formula; case; theory; remark; transition level above valence band of amorphous InGaZnO4 (+2/+1) [eV]; transition level above valence band of amorphous InGaZnO4 (+2/0) [eV]
an O vacancy near the interface of amorphous SiO2 on amorphous InGaZnO4 (model 2); 5.7 Å into the amorphous SiO2 from interface 2; HISS; "one site in one model; one charge is only metastable; includes a wider rearrangement of the stack; the same calculation in HSE06 missed its lab check"; 5.07; 3.93